Computed values

Calculations on BiKO2 in C2/c with PBEsol (remark: without LO-TO splitting) yield a maximum zone-center phonon frequency (no LO-TO splitting) of 512 cm-1.
Calculations on WNbSiC3 in P3m1 ((10-10) in-plane biaxial strain of -0.8%) with r2SCAN yield a wavenumber of the lowest-lying optical phonon at the Brillouin zone centre (negative if imaginary) of 88.86 cm-1.
Calculations on RuSr2H6 in Fm-3m ((001) in-plane biaxial strain of +2%) with r2SCAN+D3(BJ)-ATM (remark: without LO-TO splitting) yield a maximum zone-center phonon frequency (no LO-TO splitting) of 1783 cm-1.
Calculations on Ba3SrNb2O9 in P-3m1 (+2.4% biaxial strain in the (0001) plane, other dimensions held) with PBEsol yield a calculated band gap E_g of 2.92 eV.